DFT results

r²SCAN+rVV10 predicts that Cs2Mn3Se4 in Ibam has a single-axis rms displacement u_rms (Cs, 0 K) of 0.048 angstrom, a single-axis rms displacement u_rms (Mn, 0 K) of 0.049 angstrom and a single-axis rms displacement u_rms (Se, 0 K) of 0.047 angstrom. DFT (r2SCAN) predicts that ordered MgSe0.5S0.5 in R-3m has a single-axis rms displacement u_rms (Mg, 0 K) of 0.060 angstrom, a single-axis rms displacement u_rms (Se, 0 K) of 0.041 angstrom and a single-axis rms displacement u_rms (S, 0 K) of 0.052 angstrom. DFT (r2SCAN) predicts that BaPr2MnS5 in I4/mcm has a single-axis rms displacement u_rms (Ba, 0 K) of 0.043 angstrom, a single-axis rms displacement u_rms (Pr, 0 K) of 0.036 angstrom, a single-axis rms displacement u_rms (Mn, 0 K) of 0.046 angstrom and a single-axis rms displacement u_rms (S, 0 K) of 0.057 angstrom. DFT (r2SCAN) gives IrSn4 in P3121 a single-axis rms displacement u_rms (Ir, 0 K) of 0.030 angstrom and a single-axis rms displacement u_rms (Sn, 0 K) of 0.038 angstrom. DFT (r2SCAN) predicts that YCo2B2 in I4/mmm has a single-axis rms displacement u_rms (Y, 0 K) of 0.036 angstrom, a single-axis rms displacement u_rms (Co, 0 K) of 0.035 angstrom and a single-axis rms displacement u_rms (B, 0 K) of 0.058 angstrom. DFT (r2SCAN) predicts that InGaS3 in P61 has a single-axis rms displacement u_rms (In, 0 K) of 0.042 angstrom, a single-axis rms displacement u_rms (Ga, 0 K) of 0.045 angstrom and a single-axis rms displacement u_rms (S, 0 K) of 0.053 angstrom. r²SCAN+rVV10 predicts that Ta2Se in P4/nmm has a single-axis rms displacement u_rms (Ta, 0 K) of 0.028 angstrom and a single-axis rms displacement u_rms (Se, 0 K) of 0.038 angstrom. r²SCAN+rVV10 predicts that Cu2ZnGeTe4 in I-42m has a single-axis rms displacement u_rms (Cu, 0 K) of 0.051 angstrom, a single-axis rms displacement u_rms (Zn, 0 K) of 0.050 angstrom, a single-axis rms displacement u_rms (Ge, 0 K) of 0.043 angstrom and a single-axis rms displacement u_rms (Te, 0 K) of 0.039 angstrom.